DFT results

Calculations on CdInSbSe (R3m) with r2SCAN + spin-orbit coupling (remark: The undoped crystal's own electrons and holes change the coefficient by 10 μV/K or more up to 10¹⁸ per cm³ at 300 K, up to 10¹⁹ at 600 K and up to 10²⁰ at 900 K, and the second set's often at heavier doping and lower temperature too. Those values, of which some even have their sign reversed, hang on the gap, and on giving electrons and holes the same relaxation time. r2SCAN usually makes a gap too narrow. HSE06 gives these bands a gap of 0.18 eV) yield a Sa (undoped, 300 K) of 25 μV/K, a Sa (undoped, 600 K) of 29 μV/K, a Sa (undoped, 900 K) of 24 μV/K, a Sc (undoped, 300 K) of -139 μV/K, a Sc (undoped, 600 K) of -167 μV/K and a Sc (undoped, 900 K) of -171 μV/K.
With r2SCAN+rVV10, we obtain for NpI3 (Cmcm) a vibrational contribution to the free energy at 50 K of 13 meV atom⁻¹, a vibrational contribution to the free energy at 100 K of 4 meV atom⁻¹, a vibrational contribution to the free energy at 200 K of -31 meV atom⁻¹, a vibrational contribution to the free energy at 298 K of -77 meV atom⁻¹, a vibrational contribution to the free energy at 600 K of -264 meV atom⁻¹ and a vibrational contribution to the free energy at 1000 K of -573 meV atom⁻¹.
Calculations on positive charge carriers (holes) in 2H-molybdenum(IV) telluride with r2SCAN + spin-orbit coupling (remark: The undoped crystal's own electrons and holes change the coefficient by 10 μV/K or more up to 10¹⁹ per cm³ at 900 K, and the second set's often at heavier doping and lower temperature too. Those values, of which some even have their sign reversed, hang on the gap, and on giving electrons and holes the same relaxation time. r2SCAN usually makes a gap too narrow. HSE06 gives these bands a gap of 1.15 eV) yield a maximum PF/τ at 300 K of 12 ×10¹⁰ W/(m K² s), a maximum PF/τ at 600 K of 28 ×10¹⁰ W/(m K² s) and a maximum PF/τ at 900 K of 48 ×10¹⁰ W/(m K² s).
Calculations on Sr2Mg3Zn2 (C2/m) with r2SCAN yield a median phonon energy weighted by contribution to the resistivity at 77 K of 10 meV.
Calculations on Ca2LaInSe4 (P2/m) (T = 600 K) with r2SCAN+rVV10 (remark: These force constants put the top of the spectrum at 230 cm⁻¹, where frozen waves give 243, so the fit is doubtful) yield a median free path of the heat carriers of 7.1 nm, a median vg of heat-carrying phonons of 1.7 km s⁻¹ and a thermal-conductivity-weighted median phonon lifetime of 3.1 ps.
With r2SCAN + spin-orbit coupling, we obtain for electrons in Sr3Ga2O6 (I4/mmm) a maximum PF/τ at 300 K of 3.0 ×10¹⁰ W/(m K² s), a maximum PF/τ at 600 K of 8.4 ×10¹⁰ W/(m K² s) and a maximum PF/τ at 900 K of 14 ×10¹⁰ W/(m K² s).
With r2SCAN, we obtain for iron thiogallate (I-42m) (T = 300 K) a 50% quantile of the κL-weighted phonon frequency distribution of 52 cm^-1 and a 90% quantile of the κL-weighted phonon frequency distribution of 108 cm^-1.
With r2SCAN+rVV10, we obtain for AgGaTeSe (Cc) (T = 300 K) a median free path of the heat carriers of 14 nm, a median vg of heat-carrying phonons of 1.5 km s⁻¹ and a thermal-conductivity-weighted median phonon lifetime of 8.0 ps.
With HSE06 + spin-orbit coupling, we obtain for positive charge carriers (holes) in TeSeO (P21/m) a Seebeck coefficient (1e+18 cm⁻³ doping, 900 K) of 677 μV/K, a Seebeck coefficient (1e+19 cm⁻³ doping, 900 K) of 480 μV/K, a Seebeck coefficient (1e+20 cm⁻³ doping, 900 K) of 288 μV/K and a Seebeck coefficient (1e+21 cm⁻³ doping, 900 K) of 138 μV/K.
With r2SCAN, we obtain for DyAgSn (P63mc) an rms displacement of Dy along c at 298 K of 0.082 Å, an rms vibrational amplitude of dysprosium in a direction perpendicular to c at 298 K of 0.086 Å, an rms displacement of Ag along c at 298 K of 0.114 Å, an rms vibrational amplitude of silver in a direction perpendicular to c at 298 K of 0.092 Å, an rms displacement of Sn along c at 298 K of 0.085 Å and an rms vibrational amplitude of tin in a direction perpendicular to c at 298 K of 0.080 Å.
Calculations on PrZnGa (P63/mmc) with r2SCAN (remark: has imaginary modes) yield a most negative phonon frequency of -97 cm^-1 and an upper limit of the phonon spectrum of 211 cm^-1.
With r2SCAN, we obtain for γ-tin difluoride (P41212) an optical dielectric constant of 3.23, an ionic part of the relative permittivity of 10.2, an optical index n of 1.80, a birefringence Δn of 0.013, a sub-gap reflectivity R of 0.081 and an electronic polarizability αe of 5.59 Å³ per formula unit.
With r2SCAN, we obtain for boron nitride (Fmm2) (remark: signs depend on the cell's orientation) a d33 (SHG) of 14.6 pm/V, a d31 (SHG) of -14.3 pm/V and a d32 (SHG) of -1.74 pm/V.
With r2SCAN, we obtain for SrCu2F8 (I422) an average electronic contribution to the dielectric constant of 2.46.
With r2SCAN, we obtain for RbC4N5 (P21/c) a centre of the most intense infrared absorption band of 2297 cm^-1, an intensity of the strongest IR band of 191 km/mol, a sum of IR intensities of 759 km/mol and a frequency of the highest polar LO mode of 2302 cm^-1.
Calculations on positive charge carriers (holes) in Ba2CaSnSe4 (P2/m) with HSE06 + spin-orbit coupling yield a Seebeck coefficient (1e+18 cm⁻³ doping, 300 K) of 513 μV/K, a Seebeck coefficient (1e+19 cm⁻³ doping, 300 K) of 322 μV/K, a Seebeck coefficient (1e+20 cm⁻³ doping, 300 K) of 174 μV/K and a Seebeck coefficient (1e+21 cm⁻³ doping, 300 K) of 81 μV/K.